Computed values

hexagonal Ca3As2P (space group P-62m), neutral Ca vacancy (V_Ca) (site 2 of 2), 36-atom cell, μi = μi(pure element) by SCAN+rVV10 (remark: doubtful: it includes the strain energy of another functional's geometry) → formation enthalpy 4.45 eV
monoclinic Zn6Fe6Hf (space group C2/m), neutral Fe vacancy (V_Fe) (site 2 of 2), 26-atom cell, μi = μi(pure element) by HSE06 hybrid DFT (remark: doubtful: it includes the strain energy of another functional's geometry) → formation enthalpy 0.72 eV
Ba3Rh2BiO9 (space group P-3m1), neutral O interstitial, 30-atom cell, from the pure elements by r2SCAN meta-GGA → formation enthalpy 1.08 eV
monoclinic Zn2MgS2Se (space group Cm), neutral Mg vacancy (V_Mg), 36-atom cell, μi = μi(pure element) by HSE06 hybrid DFT (remark: doubtful: it includes the strain energy of another functional's geometry) → formation enthalpy 6.28 eV